First-principles data

formula  space group  system  method  remark  result
TiLaSbO₆  P312  p-type conduction  r2SCAN + SOC  The holes are so heavy that they may hop rather than move in bands, which the calculation assumes  Seebeck coefficient at 300 K and a carrier concentration of 1e+18 cm⁻³ 824 μV/K; Seebeck coefficient at 300 K and a carrier concentration of 1e+19 cm⁻³ 626 μV/K; Seebeck coefficient at 300 K and a carrier concentration of 1e+20 cm⁻³ 427 μV/K; Seebeck coefficient at 300 K and a carrier concentration of 1e+21 cm⁻³ 226 μV/K
Ca₂P₂O₇·2H₂O  P1̄  p-type conduction  HSE06 + SOC  The holes are so heavy that they may hop rather than move in bands, which the calculation assumes  Seebeck coefficient at 300 K and a carrier concentration of 1e+18 cm⁻³ 749 μV/K; Seebeck coefficient at 300 K and a carrier concentration of 1e+19 cm⁻³ 550 μV/K; Seebeck coefficient at 300 K and a carrier concentration of 1e+20 cm⁻³ 352 μV/K; Seebeck coefficient at 300 K and a carrier concentration of 1e+21 cm⁻³ 153 μV/K
CaBi₆O₂₀P₄  P1̄  p-type conduction  r2SCAN + SOC  -  Seebeck coefficient at 300 K and a carrier concentration of 1e+18 cm⁻³ 716 μV/K; Seebeck coefficient at 300 K and a carrier concentration of 1e+19 cm⁻³ 518 μV/K; Seebeck coefficient at 300 K and a carrier concentration of 1e+20 cm⁻³ 319 μV/K; Seebeck coefficient at 300 K and a carrier concentration of 1e+21 cm⁻³ 121 μV/K
Ag₂SiSe₃  P2₁/c  p-type conduction  r2SCAN + SOC  The undoped crystal's own electrons and holes change the coefficient by 10 μV/K or more up to 10¹⁸ per cm³ at 900 K, and the second set's often at heavier doping and lower temperature too. Those values hang on the gap, and on giving electrons and holes the same relaxation time. r2SCAN usually makes a gap too narrow. HSE06 gives these bands a gap of 1.68 eV  Seebeck coefficient at 300 K and a carrier concentration of 1e+18 cm⁻³ 594 μV/K; Seebeck coefficient at 300 K and a carrier concentration of 1e+19 cm⁻³ 397 μV/K; Seebeck coefficient at 300 K and a carrier concentration of 1e+20 cm⁻³ 210 μV/K; Seebeck coefficient at 300 K and a carrier concentration of 1e+21 cm⁻³ 69 μV/K
γ-bismuth tungstate  -  p-type conduction  r2SCAN + SOC  -  Seebeck coefficient at 300 K and a carrier concentration of 1e+18 cm⁻³ 688 μV/K; Seebeck coefficient at 300 K and a carrier concentration of 1e+19 cm⁻³ 490 μV/K; Seebeck coefficient at 300 K and a carrier concentration of 1e+20 cm⁻³ 293 μV/K; Seebeck coefficient at 300 K and a carrier concentration of 1e+21 cm⁻³ 119 μV/K
2H-CuYO₂  P6₃/mmc  p-type conduction  r2SCAN + SOC  -  Seebeck coefficient at 300 K and a carrier concentration of 1e+18 cm⁻³ 817 μV/K; Seebeck coefficient at 300 K and a carrier concentration of 1e+19 cm⁻³ 618 μV/K; Seebeck coefficient at 300 K and a carrier concentration of 1e+20 cm⁻³ 421 μV/K; Seebeck coefficient at 300 K and a carrier concentration of 1e+21 cm⁻³ 225 μV/K
YCu2ScTe4  P2/m  electrons  HSE06 + SOC  -  Seebeck coefficient at 300 K and a carrier concentration of 1e+18 cm⁻³ -370 μV/K; Seebeck coefficient at 300 K and a carrier concentration of 1e+19 cm⁻³ -184 μV/K; Seebeck coefficient at 300 K and a carrier concentration of 1e+20 cm⁻³ -60 μV/K; Seebeck coefficient at 300 K and a carrier concentration of 1e+21 cm⁻³ -63 μV/K
CdO  Pm-3m  holes  HSE06 + SOC  -  Seebeck coefficient at 300 K and a carrier concentration of 1e+18 cm⁻³ 1 μV/K; Seebeck coefficient at 300 K and a carrier concentration of 1e+19 cm⁻³ 6 μV/K; Seebeck coefficient at 300 K and a carrier concentration of 1e+20 cm⁻³ 39 μV/K; Seebeck coefficient at 300 K and a carrier concentration of 1e+21 cm⁻³ 98 μV/K
Sr₆Te₃SeS₂  C2/m  negative charge carriers (e⁻)  HSE06 + SOC  -  Seebeck coefficient at 300 K and a carrier concentration of 1e+18 cm⁻³ -486 μV/K; Seebeck coefficient at 300 K and a carrier concentration of 1e+19 cm⁻³ -291 μV/K; Seebeck coefficient at 300 K and a carrier concentration of 1e+20 cm⁻³ -118 μV/K; Seebeck coefficient at 300 K and a carrier concentration of 1e+21 cm⁻³ -25 μV/K
SrH₄P₂O₆  P1̄  negative charge carriers (e⁻)  HSE06 + SOC  -  Seebeck coefficient at 300 K and a carrier concentration of 1e+18 cm⁻³ -684 μV/K; Seebeck coefficient at 300 K and a carrier concentration of 1e+19 cm⁻³ -486 μV/K; Seebeck coefficient at 300 K and a carrier concentration of 1e+20 cm⁻³ -292 μV/K; Seebeck coefficient at 300 K and a carrier concentration of 1e+21 cm⁻³ -121 μV/K
coccinite (mercuric iodide)  -  negative charge carriers (e⁻)  r2SCAN + SOC  -  Seebeck coefficient at 300 K and a carrier concentration of 1e+18 cm⁻³ -295 μV/K; Seebeck coefficient at 300 K and a carrier concentration of 1e+19 cm⁻³ -123 μV/K; Seebeck coefficient at 300 K and a carrier concentration of 1e+20 cm⁻³ -34 μV/K
HgMgSi₂P₄  I4̄  p-type conduction  HSE06 + SOC  -  Seebeck coefficient at 300 K and a carrier concentration of 1e+18 cm⁻³ 621 μV/K; Seebeck coefficient at 300 K and a carrier concentration of 1e+19 cm⁻³ 428 μV/K; Seebeck coefficient at 300 K and a carrier concentration of 1e+20 cm⁻³ 257 μV/K; Seebeck coefficient at 300 K and a carrier concentration of 1e+21 cm⁻³ 117 μV/K
Bi₂TeS₅  Cmcm  p-type conduction  r2SCAN + SOC  The undoped crystal's own electrons and holes change the coefficient by 10 μV/K or more up to 10¹⁹ per cm³ at 600 K and up to 10²⁰ at 900 K, and the second set's often at heavier doping and lower temperature too. Those values, of which some even have their sign reversed, hang on the gap, and on giving electrons and holes the same relaxation time. r2SCAN usually makes a gap too narrow. HSE06 gives these bands a gap of 0.59 eV  Seebeck coefficient at 300 K and a carrier concentration of 1e+18 cm⁻³ 571 μV/K; Seebeck coefficient at 300 K and a carrier concentration of 1e+19 cm⁻³ 377 μV/K; Seebeck coefficient at 300 K and a carrier concentration of 1e+20 cm⁻³ 191 μV/K; Seebeck coefficient at 300 K and a carrier concentration of 1e+21 cm⁻³ 40 μV/K
NaAsS₂  P2₁/c  p-type conduction  r2SCAN + SOC  -  Seebeck coefficient at 300 K and a carrier concentration of 1e+18 cm⁻³ 621 μV/K; Seebeck coefficient at 300 K and a carrier concentration of 1e+19 cm⁻³ 424 μV/K; Seebeck coefficient at 300 K and a carrier concentration of 1e+20 cm⁻³ 237 μV/K; Seebeck coefficient at 300 K and a carrier concentration of 1e+21 cm⁻³ 96 μV/K
CuAgSr₂O₄  P4/mmm  p-type conduction  HSE06 + SOC  -  Seebeck coefficient at 300 K and a carrier concentration of 1e+18 cm⁻³ 16 μV/K; Seebeck coefficient at 300 K and a carrier concentration of 1e+19 cm⁻³ 16 μV/K; Seebeck coefficient at 300 K and a carrier concentration of 1e+20 cm⁻³ 15 μV/K; Seebeck coefficient at 300 K and a carrier concentration of 1e+21 cm⁻³ 14 μV/K
InCa₂SbO₆  P2₁/c  negative charge carriers (e⁻)  HSE06 + SOC  -  Seebeck coefficient at 300 K and a carrier concentration of 1e+18 cm⁻³ -374 μV/K; Seebeck coefficient at 300 K and a carrier concentration of 1e+19 cm⁻³ -186 μV/K; Seebeck coefficient at 300 K and a carrier concentration of 1e+20 cm⁻³ -56 μV/K
Al₃ScN₄  Cm  negative charge carriers (e⁻)  HSE06 + SOC  -  Seebeck coefficient at 300 K and a carrier concentration of 1e+18 cm⁻³ -348 μV/K; Seebeck coefficient at 300 K and a carrier concentration of 1e+19 cm⁻³ -163 μV/K; Seebeck coefficient at 300 K and a carrier concentration of 1e+20 cm⁻³ -50 μV/K; Seebeck coefficient at 300 K and a carrier concentration of 1e+21 cm⁻³ -59 μV/K
Na2Ca(SO4)2  C2/c  electrons  r2SCAN + SOC  -  Seebeck coefficient at 300 K and a carrier concentration of 1e+18 cm⁻³ -413 μV/K; Seebeck coefficient at 300 K and a carrier concentration of 1e+19 cm⁻³ -222 μV/K; Seebeck coefficient at 300 K and a carrier concentration of 1e+20 cm⁻³ -73 μV/K
Mg₂TeO₅  C2/c  p-type conduction  r2SCAN + SOC  -  Seebeck coefficient at 300 K and a carrier concentration of 1e+18 cm⁻³ 712 μV/K; Seebeck coefficient at 300 K and a carrier concentration of 1e+19 cm⁻³ 513 μV/K; Seebeck coefficient at 300 K and a carrier concentration of 1e+20 cm⁻³ 315 μV/K; Seebeck coefficient at 300 K and a carrier concentration of 1e+21 cm⁻³ 123 μV/K
TeSO5  P-1  holes  r2SCAN + SOC  The holes are so heavy that they may hop rather than move in bands, which the calculation assumes  Seebeck coefficient at 300 K and a carrier concentration of 1e+18 cm⁻³ 672 μV/K; Seebeck coefficient at 300 K and a carrier concentration of 1e+19 cm⁻³ 474 μV/K; Seebeck coefficient at 300 K and a carrier concentration of 1e+20 cm⁻³ 277 μV/K; Seebeck coefficient at 300 K and a carrier concentration of 1e+21 cm⁻³ 85 μV/K
cubic antiperovskite Ca3GeO  Pm-3m  electrons  r2SCAN + SOC  The undoped crystal's own electrons and holes change the coefficient by 10 μV/K or more up to 10¹⁹ per cm³ at 600 K and up to 10¹⁹ at 900 K, and the second set's often at heavier doping and lower temperature too. Those values, of which some even have their sign reversed, hang on the gap, and on giving electrons and holes the same relaxation time. r2SCAN usually makes a gap too narrow. HSE06 gives these bands a gap of 0.44 eV  Seebeck coefficient at 300 K and a carrier concentration of 1e+18 cm⁻³ -317 μV/K; Seebeck coefficient at 300 K and a carrier concentration of 1e+19 cm⁻³ -150 μV/K; Seebeck coefficient at 300 K and a carrier concentration of 1e+20 cm⁻³ -55 μV/K
Cu2ZnSnSe3S  Cm  electrons  r2SCAN + SOC  The undoped crystal's own electrons and holes change the coefficient by 10 μV/K or more up to 10¹⁸ per cm³ at 300 K, up to 10¹⁹ at 600 K and up to 10¹⁹ at 900 K, and the second set's often at heavier doping and lower temperature too. Those values hang on the gap, and on giving electrons and holes the same relaxation time. r2SCAN usually makes a gap too narrow. HSE06 gives these bands a gap of 0.68 eV  Seebeck coefficient at 300 K and a carrier concentration of 1e+18 cm⁻³ -95 μV/K; Seebeck coefficient at 300 K and a carrier concentration of 1e+19 cm⁻³ -63 μV/K; Seebeck coefficient at 300 K and a carrier concentration of 1e+20 cm⁻³ -62 μV/K
Ga₂ZnTeSe₃  P1  negative charge carriers (e⁻)  HSE06 + SOC  -  Seebeck coefficient at 300 K and a carrier concentration of 1e+18 cm⁻³ -282 μV/K; Seebeck coefficient at 300 K and a carrier concentration of 1e+19 cm⁻³ -129 μV/K; Seebeck coefficient at 300 K and a carrier concentration of 1e+20 cm⁻³ -50 μV/K
ZnAgPS₄  I4̄  negative charge carriers (e⁻)  HSE06 + SOC  -  Seebeck coefficient at 300 K and a carrier concentration of 1e+18 cm⁻³ -621 μV/K; Seebeck coefficient at 300 K and a carrier concentration of 1e+19 cm⁻³ -429 μV/K; Seebeck coefficient at 300 K and a carrier concentration of 1e+20 cm⁻³ -265 μV/K; Seebeck coefficient at 300 K and a carrier concentration of 1e+21 cm⁻³ -123 μV/K
InMg₂AgSe₄  I4̄2m  p-type conduction  r2SCAN + SOC  -  Seebeck coefficient at 300 K and a carrier concentration of 1e+18 cm⁻³ 587 μV/K; Seebeck coefficient at 300 K and a carrier concentration of 1e+19 cm⁻³ 391 μV/K; Seebeck coefficient at 300 K and a carrier concentration of 1e+20 cm⁻³ 211 μV/K; Seebeck coefficient at 300 K and a carrier concentration of 1e+21 cm⁻³ 91 μV/K
SnAg₂CaS₄  I4̄2m  p-type conduction  r2SCAN + SOC  -  Seebeck coefficient at 300 K and a carrier concentration of 1e+18 cm⁻³ 592 μV/K; Seebeck coefficient at 300 K and a carrier concentration of 1e+19 cm⁻³ 396 μV/K; Seebeck coefficient at 300 K and a carrier concentration of 1e+20 cm⁻³ 220 μV/K; Seebeck coefficient at 300 K and a carrier concentration of 1e+21 cm⁻³ 104 μV/K
Sr8PtSi2O14  C2  electrons  r2SCAN + SOC  -  Seebeck coefficient at 300 K and a carrier concentration of 1e+18 cm⁻³ -707 μV/K; Seebeck coefficient at 300 K and a carrier concentration of 1e+19 cm⁻³ -508 μV/K; Seebeck coefficient at 300 K and a carrier concentration of 1e+20 cm⁻³ -310 μV/K; Seebeck coefficient at 300 K and a carrier concentration of 1e+21 cm⁻³ -103 μV/K
SrTeO₄ (strontium tellurate)  Pbcn  p-type conduction  r2SCAN + SOC  -  Seebeck coefficient at 300 K and a carrier concentration of 1e+18 cm⁻³ 728 μV/K; Seebeck coefficient at 300 K and a carrier concentration of 1e+19 cm⁻³ 529 μV/K; Seebeck coefficient at 300 K and a carrier concentration of 1e+20 cm⁻³ 334 μV/K; Seebeck coefficient at 300 K and a carrier concentration of 1e+21 cm⁻³ 160 μV/K
ZnMgSrF₆  P3̄1c  negative charge carriers (e⁻)  HSE06 + SOC  -  Seebeck coefficient at 300 K and a carrier concentration of 1e+18 cm⁻³ -412 μV/K; Seebeck coefficient at 300 K and a carrier concentration of 1e+19 cm⁻³ -220 μV/K; Seebeck coefficient at 300 K and a carrier concentration of 1e+20 cm⁻³ -72 μV/K
Se₂S  P2₁  p-type conduction  r2SCAN + SOC  -  Seebeck coefficient at 300 K and a carrier concentration of 1e+18 cm⁻³ 496 μV/K; Seebeck coefficient at 300 K and a carrier concentration of 1e+19 cm⁻³ 301 μV/K; Seebeck coefficient at 300 K and a carrier concentration of 1e+20 cm⁻³ 132 μV/K; Seebeck coefficient at 300 K and a carrier concentration of 1e+21 cm⁻³ 61 μV/K
double perovskite strontium aluminum tantalate  -  p-type conduction  r2SCAN + SOC  -  Seebeck coefficient at 300 K and a carrier concentration of 1e+18 cm⁻³ 712 μV/K; Seebeck coefficient at 300 K and a carrier concentration of 1e+19 cm⁻³ 514 μV/K; Seebeck coefficient at 300 K and a carrier concentration of 1e+20 cm⁻³ 319 μV/K; Seebeck coefficient at 300 K and a carrier concentration of 1e+21 cm⁻³ 145 μV/K
Cd₇MgTe₈  F4̄3m  p-type conduction  HSE06 + SOC  -  Seebeck coefficient at 300 K and a carrier concentration of 1e+18 cm⁻³ 473 μV/K; Seebeck coefficient at 300 K and a carrier concentration of 1e+19 cm⁻³ 279 μV/K; Seebeck coefficient at 300 K and a carrier concentration of 1e+20 cm⁻³ 111 μV/K; Seebeck coefficient at 300 K and a carrier concentration of 1e+21 cm⁻³ 29 μV/K